Task: estimate the PBEsol+D3 result for Si8C7N (P-4m2) (far pair) (remark: doubtful).
Answer: total spin moment per cell 0.139 μ_B and maximum atom-resolved spin moment 0.007 μ_B

Task: estimate the HSE06@PBE result for HfSiC2 (R3m).
Answer: theoretical band-gap energy 2.06 eV

Task: estimate the HSE06@PBE result for a neutral vacant Se site (Va_{Se}) (next to 1 Bi and 5 Sb) in a sheet of BiSb₃Se₂Te₄ (supercell size: 20 atoms).
Answer: theoretical widest band gap in the vicinity of the Fermi level 0.570 eV and theoretical energy separation between the highest filled and lowest empty states 0.532 eV

Task: estimate the r2SCAN+D4 result for a (111) film of CaCd3 (about 13 Å thick, with Bi for the outermost Ca).
Answer: work function Φ 3.80 eV

Task: estimate the PBEsol result for Si on the N site (Si_{N}) (site 6 of 6) in Al₅InN₆ (P3m1) (1 of 24 replaced).
Answer: theoretical widest band gap in the vicinity of the Fermi level 0.430 eV and theoretical energy separation between the highest filled and lowest empty states 0.000 eV

Task: estimate the SevenNet-0+D3(BJ) (machine-learned potential) result for ordered MoS₀.₅Se₁.₅ (C2/m).
Answer: volume per atom 19.5 Å3/atom

Task: estimate the PBE result for GeF₂ (P4₁2₁2).
Answer: ω_max(Γ) of the simulation cell 508.2 cm^-1

Task: estimate the PBEsol result for Lu₂Y₂O₃S₃ (Pm).
Answer: alloy formation enthalpy from the Pm parent compounds Y₄O₃S₃ and Lu₄O₃S₃ 3.534 meV/atom